Simulation summary

HSE06 run on cubic Li-Ta-Co-Al compound LiTaCoAl (F4̄3m) finished: calculated largest energy gap near the Fermi level = 1.431 eV, calculated HOMO-LUMO gap = 1.431 eV